First-principles data

| formula | space group | system | method | result | experiment |
|---|---|---|---|---|---|
| VSSe | P3m1, no. 156 | bromine replacing selenium (site 3 of 4), 8.33% Br | PBE+D3(BJ) | cell length a 3.211 Å; cell parameter along the c axis 24.02 Å; average nearest-neighbor distance at the 3-coordinate dopant site 2.535 Å; ΔV_atom/V_atom 0.375 % | - |
| O3-type sodium chromium disulfide | - | - | r2SCAN meta-GGA | cell length a 3.578 Å; cell parameter along the c axis 19.34 Å; volumetric mass density 3.233 g/cm³; mean nearest-neighbor separation 2.535 Å; minimum interatomic distance 2.437 Å | a = 3.53 Å (α-NaFeO2 type, hexagonal axes), density 3.3 g/cm³ (caswellsilverite, calculated from cell, X-ray) |
| purple plague (AuAl2) | Fm-3m | - | r2SCAN meta-GGA | cell length a 6.010 Å | a = 6.012 Å (fluorite) |
| ZrO2 | P42/nmc | Hf substituting for Zr, 1 in 8 | DFT (PBEsol) | cell length a 3.583 Å; cell parameter along the c axis 5.170 Å; ΔV_atom/V_atom -0.348 % | - |
| WNbSe4 | Cm, no. 8 | - | PBE+D3(BJ) | cell length a 12.57 Å; unit-cell parameter b 3.354 Å; cell parameter along the c axis 5.809 Å; volumetric mass density 8.132 g/cm³; mean nearest-neighbor separation 2.545 Å; interaxial angle β in the conventional cell 98.86 deg | - |
| α-gallia | - | - | DFT (PBE) | cell length a 5.058 Å; cell parameter along the c axis 13.62 Å; volumetric mass density 6.188 g/cm³; mean nearest-neighbor separation 1.952 Å; average nearest-neighbor distance around Ga (CN = 6) 2.028 Å | a = 4.979, c = 13.429 Å (α (corundum type), 297 K, X-ray diffraction), density 6.44 g/cm³ (corundum, calculated from unit cell) |
| Zn3Be3S4Se2 | Cm, no. 8 | - | DFT (PBE) | cell length a 6.448 Å; unit-cell parameter b 11.17 Å; cell parameter along the c axis 6.453 Å; volumetric mass density 3.860 g/cm³; mean nearest-neighbor separation 2.190 Å; interaxial angle β in the conventional cell 109.4 deg | - |
| TiMo3Al2C2 | P3m1 | N substituting for C (next to 3 Mo and 3 Ti), 1 in 8 | DFT (PBEsol) | cell length a 3.001 Å; cell parameter along the c axis 13.40 Å; average nearest-neighbor distance at the 6-coordinate dopant site 2.083 Å; ΔV_atom/V_atom -0.308 % | - |
| rubidium cadmium trifluoride | Pm-3m, no. 221 | - | DFT (PBE) | cell length a 4.503 Å; volumetric mass density 4.636 g/cm³; mean nearest-neighbor separation 2.438 Å; average nearest-neighbor distance around Cd (CN = 6) 2.251 Å | a = 4.398 Å (cubic perovskite, x-ray diffraction), density 4.971 g/cm³ (perovskite (cubic), 298 K, X-ray) |
| alpha-Si3N4 | P31c | Ga substituting for Si (site 1 of 2), 1 in 12 | DFT (PBEsol) | cell length a 7.848 Å; cell parameter along the c axis 5.654 Å; average nearest-neighbor distance at the 4-coordinate dopant site 1.878 Å; ΔV_atom/V_atom 2.107 % | - |
| ordered Ge1.5Si1.5N4 | Cc, no. 9 | aluminum replacing germanium (site 1 of 3), 1 in 6 | DFT (PBE) | cell length a 8.108 Å; unit-cell parameter b 13.99 Å; cell parameter along the c axis 5.794 Å; average nearest-neighbor distance at the 4-coordinate dopant site 1.857 Å; ΔV_atom/V_atom 0.264 % | - |
| AuPt | - | (110)-oriented slab, about 12 Å thick ({100} on the underlying cubic axes) | DFT (PBE) | cell length a 4.027 Å; unit-cell parameter b 4.157 Å; mean nearest-neighbor separation 2.821 Å; vertical height h between the lowest and highest atoms 10.24 Å | - |
| divanadium hydride | I4_1/amd, no. 141 | - | DFT (PBEsol) | cell length a 5.808 Å; cell parameter along the c axis 6.614 Å | a = 6.035 Å (β1, tetragonal, neutron diffraction) |
| Ga2NAs | P3m1, no. 156 | oxygen replacing arsenic (site 1 of 2), 1 in 8 | DFT (PBE) | cell length a 3.506 Å; cell parameter along the c axis 12.38 Å; average nearest-neighbor distance at the 4-coordinate dopant site 2.076 Å; ΔV_atom/V_atom -5.257 % | - |
| TiSi | Cmmm | - | DFT (PBEsol) | cell length a 3.625 Å; unit-cell parameter b 4.116 Å; cell parameter along the c axis 3.794 Å; volumetric mass density 4.456 g/cm³; mean nearest-neighbor separation 2.624 Å; minimum interatomic distance 2.624 Å | TiSi (Pnma): density 4.21 g/cm³ (X-ray) |
| ordered Ge0.625Si0.375 | P3m1, no. 156 | tin replacing silicon (site 1 of 6), 1 in 18 | DFT (PBEsol) | cell length a 3.958 Å; cell parameter along the c axis 25.99 Å; average nearest-neighbor distance at the 4-coordinate dopant site 2.568 Å; ΔV_atom/V_atom 1.216 % | - |